Calculated properties

1. GaN (10-10) bearing one NH2 on every topmost Ga atom and one H on every topmost N atom, recoil ejection of Ga(NH2) from the surface, Ga(NH2) with 3 Ga-N bonds to the surface given 12.65 eV of translational energy straight out along the normal, its Ga starting 2.47 Å under the highest atom, single run in a 0.99 nm² cell at 0 K: r2SCAN molecular dynamics (remark: may be off, as the trajectory didn't conserve energy well) Δz(Ga(NH2), t = 144.14 fs) 3.50 angstrom, Δz(Ga(NH2), t = 202.39 fs) 4.00 angstrom, Δz(Ga(NH2), t = 263.3 fs) 4.50 angstrom